vdW-DF2 gives CF over a complete fcc-hollow H adlayer on Ru(0001) (associative (non-dissociative) adsorption at 0.99 nm⁻²) (remark: at best metastable, as a reacted form is lower in r2SCAN+rVV10; a bond of the surface opens) a length of the shortest adsorbate-to-surface C-Ru bond of 2.04 Å.